## Ge3Si11 in I-4m2, #119
GW (G0W0 from r²SCAN) results
calculated smallest direct gap: 1.068 eV

## In6WO12 in R-3, #148, [0001] axis strained uniaxially by -3.6%
mBJ results
calculated smallest direct gap: 4.172 eV

## KLiBe2As2 in P-3m1, on the lattice of KLiBe2P2
HSE06 results
calculated smallest direct gap: 2.170 eV

## Sn5SSe2Te2 in R3m
PBE0 results
calculated smallest direct gap: 0.753 eV

## kesterite-type Cu2ZnSnS4
revPBE0 results
calculated smallest direct gap: 2.024 eV

## KTaF6 in R-3, #148, in the TlTaF6 lattice
DD-PBE0 results
calculated smallest direct gap: 14.04 eV

## ordered Mg0.2Cd0.8S0.4Se0.6 in Imm2, #44
DD-RSH-CAM results
calculated smallest direct gap: 2.468 eV

## Sn6S2SeTe3 in C2/m, #12, in the Pb6S2SeTe3 lattice
HISS+SOC results
calculated smallest direct gap: 0.315 eV

## Na2LiS3 in Cm, #8
GW (G0W0 from HSE06) results
calculated smallest direct gap: 4.274 eV

## ordered In0.8Al0.2P0.8Sb0.2 in Imm2, #44
BEEF-vdW results
calculated smallest direct gap: 0.333 eV

## Sn3S4Se2 in C2/m, -4.5% uniaxial strain along [010]
LDA results
calculated smallest direct gap: 0.917 eV

## Sb2O5 in Fdd2, #43, biaxially strained by +1% in the (001) plane
CAM-B3LYP+SOC results
calculated smallest direct gap: 5.657 eV

## ZrSn2S5Se in P3m1, #156, biaxially strained by +1.6% in the (0001) plane
LDA results
calculated smallest direct gap: 1.182 eV

## Cs2TlInF6 in Fm-3m
PBEsol results
calculated smallest direct gap: 4.359 eV

## ordered Ga0.5Al1.5Se0.5Te2.5 in Pm, #6
HSE06 results
calculated smallest direct gap: 1.129 eV

## BeCd3S4 in I-42m, #121
GW (G0W0 from r²SCAN) results
calculated smallest direct gap: 2.956 eV

## HfSi2C3 in Pmm2
HSE06 results
calculated smallest direct gap: 1.952 eV

## Sr2In2O5 in P4/mmm, #123
SCAN+rVV10 results
calculated smallest direct gap: 1.632 eV

## Mg2ZnN2 in I4/mmm, +1% uniaxial strain along [100]
PBE0-1/3 results
calculated smallest direct gap: 2.689 eV

## Sc2ZnGeO6 in R3, +3.6% shear strain between [11-20] and [1-100]
HSE06 results
calculated smallest direct gap: 5.271 eV

## Ga2Se2S in Cm, #8, biaxially strained by -1.5% in the (100) plane
PBE0+SOC results
calculated smallest direct gap: 2.568 eV

## BaYF5 in P4/mmm, #123, biaxially strained by -1.5% in the (001) plane
HSE06 results
calculated smallest direct gap: 8.746 eV

## ordered CaS0.5Se0.5 in R-3m, #166, [0001] axis strained uniaxially by +0.75%
HSE06 results
calculated smallest direct gap: 3.976 eV

## ordered Mg0.5Cd0.5O in I-42d, #122, under an applied pressure of 12 GPa
GW (G0W0 from r²SCAN) results
calculated smallest direct gap: 3.155 eV